Simulation summary

compound; system; functional; remark; result
amorphous Si₃N₄ surface bearing 4.3 fluorine atoms and 4.3 NH groups per square nanometer; etch step (*N)3SiF + CF4(g) → (*N)2SiF2 + *N(CF3) (CF4 breaking the Si-N back bond), cleavage of the 1.73 Å bond of the Si initially coordinated by F at 1.58 Å and N at 1.73, 1.77 and 1.80 Å, cell area 1.16 nm²; rev-vdW-DF2//r2SCAN+rVV10; "r2SCAN+rVV10 missed its lab check on barriers; a lower path may exist; a structure isn't fully relaxed; its edge-sharing tetrahedra may be unusually reactive; one patch of a glass that a learned potential made; one site of one small amorphous model; the surface is metastable, as it has a lower form"; "activation energy from the adsorbed state 3.44 eV; transition-state energy minus the sum of the isolated reactant energies 3.19 eV; Ea (reverse) 2.53 eV; Ea,overall (largest value of later-state energy minus earlier-state energy) 3.44 eV"
silanol-terminated SiO₂(101) in the α-cristobalite structure, αOH = 4.9 OH/nm² (single silanols only); "reaction O-Mg(C5H5)* + O3 → O-Mg(C5H5O3)* (oxidant's insertion; following O-H* + MgCp2 → O-Mg(C5H5)* + CpH; the grafted Mg is bonded to one O and one OH of the surface), cell cross-section 1.63 nm² parallel to the surface"; HSE06-D3(BJ)//r2SCAN+rVV10 with a ωB97M-V cluster correction; "not checked against measurements; a barrierless path may exist; a higher saddle may lie on the way; a spin crossing wasn't calculated; one determinant describes ozone poorly; other bonds change too; the saddle covers only part of the step; the saddle may be that of another motion"; forward barrier from the beginning of the reaction path 0.53 eV
β2(2×4) reconstruction of otherwise bare GaAs(001); "reaction PH2* + H* → PH* + H2(g) (elimination from an adsorbed fragment; the group's H leaves with the other site's H) at a threefold atom at the trench's edge and the dimer atom that it bears (Ga-PH2 and As-H), cell cross-section 2.55 nm² parallel to the surface"; rev-vdW-DF2//r2SCAN+rVV10; not checked against measurements; energy barrier 1.86 eV
otherwise clean Si(111)-2x2 adatom structure; reaction I* + H* → HI(g) (recombinative desorption) at an adatom and the nearest rest atom (Ge-I and Ge-H), cell cross-section 1.54 nm² parallel to the surface; r2SCAN+rVV10; "this method missed its lab check on barriers; no saddle was found"; energy barrier 1.94 eV
Ge(100)-(2×1) with each dimer carrying OH on one atom and H on the other, OH always on the same side of the row; reaction O-H* + AlMe3 → O-AlMe2* + CH4 (first ligand exchange), cell cross-section 1.28 nm² parallel to the surface; ωB97M-V//r2SCAN+rVV10 with a CCSD(T) cluster correction; r2SCAN+rVV10 missed its lab check on barriers; "activation energy from the adsorbed state 1.00 eV; ΔE‡ measured from the infinitely separated reactants -0.50 eV; reverse activation energy from the adsorbed products 2.24 eV"
mono-H-terminated diamond(111) (one H per top C); etch step (*C)3CH + I(g) → (*C)3C• + HI(g) (I• taking H), simulation cell with a 0.88 nm² cross-section parallel to the surface; rev-vdW-DF2//r2SCAN+rVV10; "r2SCAN+rVV10 missed its lab check on barriers; no saddle was found; semilocal DFT tends to lower or remove radicals' barriers; the gas has taken charge in one state, which semilocal DFT tends to put too low"; activation energy from the adsorbed state 1.81 eV
pristine wurtzite ZnO(10-10); "etch step (*F)(*O)3ZnF → the surface without it + ZnF2(g) (ZnF2 leaving; once the site has reacted with 2 HF), computational cell spanning 1.34 nm² in the surface plane"; HSE06-D3(BJ)//r2SCAN+rVV10; "not checked against measurements; a higher saddle may lie on the way; it's only for a move to another site; the saddle may be that of another motion"; "activation energy Ea 2.56 eV; reverse activation energy relative to the adsorbed products 0.73 eV; maximum energy increase from any state to any later state along the reaction path, counting desorption 3.56 eV"
hydroxylated monoclinic HfO₂(001) surface bearing 7.6 bridging OH per nm²; "reaction O-H* + O-Ti(OiPr)3* → (O)2Ti(OiPr)2* + iPrOH (later ligand exchange; following O-H* + Ti(OiPr)4 → O-Ti(OiPr)3* + iPrOH; the grafted Ti is bonded to two O and one OH of the surface), calculated in a cell of 1.06 square nanometers"; HSE06-D3(BJ)//r2SCAN+rVV10; r2SCAN+rVV10 missed its lab check on barriers; "activation energy, taken as the largest minimum-to-saddle rise 0.68 eV; activation energy of the back reaction from an intermediate 0.60 eV"
bare Si(100)-p(2×2) with buckled dimers; reaction SiH2(NHtBu)2 → SiH2(NHtBu)* + NHtBu* (dissociative adsorption), calculated in a cell of 1.18 square nanometers; rev-vdW-DF2//r2SCAN+rVV10; "r2SCAN+rVV10 missed its lab check on barriers; crowded by its periodic images"; "activation energy from the adsorbed state 0.47 eV; energy of the activated complex with the isolated reactants taken as zero -1.43 eV; Ea (reverse) 0.98 eV; overall kinetic barrier (largest E_later − E_earlier over all pairs of states) 0.47 eV"
hydroxylated rutile SnO2(110), with 4.7 terminal OH and 4.7 bridging OH per nm²; "reaction O-In(NMe2)2* + H2O → O-In(NMe2)(OH)* + HNMe2 (co-reactant's ligand exchange; following O-H* + In(NMe2)3 → O-In(NMe2)2* + HNMe2; the grafted In is bonded to one O and one OH of the surface), 1.29 nm² cell"; r2SCAN+rVV10; "this method missed its lab check on barriers; sensitive to the slab's thickness; the starting fragment isn't quite the equation's"; "activation energy from the adsorbed state 0.51 eV; ΔE‡ measured from the infinitely separated reactants -0.51 eV; reverse activation energy from the adsorbed products 0.64 eV; energetic span δE, max(Ej − Ei) with state j after state i, desorption included 0.90 eV"
clean Co(0001); "reaction SiH2Cl* → SiH2* + Cl* (further dissociation; following SiH2Cl2 → SiH2Cl* + Cl*; the grafted Si is bonded to three Co of the surface), cell cross-section 0.84 nm² parallel to the surface"; rev-vdW-DF2//r2SCAN+rVV10; not checked against measurements; "energy barrier 0.19 eV; energy barrier of the reverse step 0.36 eV"
4H-SiC(0001) with a monolayer of H (one on each outermost Si atom); etch step (*C)3SiH + H2O2(g) → (*C)2SiH(OH) + *C(OH) (H2O2 breaking the Si-C back bond), computational cell spanning 0.98 nm² in the surface plane; rev-vdW-DF2//r2SCAN+rVV10; "r2SCAN+rVV10 missed its lab check on barriers; a higher saddle may lie on the way; a lower path may exist; a structure isn't fully relaxed; on the hexagonally stacked one of this polytype's two terraces; other bonds change too; the saddle covers only part of the step; the saddle may be that of another motion"; "Ea from an intermediate 5.18 eV; transition-state energy minus the sum of the isolated reactant energies 0.75 eV; back-reaction barrier from an intermediate 5.28 eV"
CuCl(110); ligand transfer Cl* + HI → I* + HCl, which hands I to a top Cu atom (originally bonded to 3 Cl), simulation cell with a 1.60 nm² cross-section parallel to the surface; rev-vdW-DF2//r2SCAN+rVV10; "r2SCAN+rVV10 missed its lab check on barriers; a lower path may exist; the whole slab distorted, so it may not be the real surface"; "activation energy from the adsorbed state 0.22 eV; relative energy of the transition state, with the separated reactants as zero -0.16 eV; reverse activation energy from the adsorbed products 0.06 eV"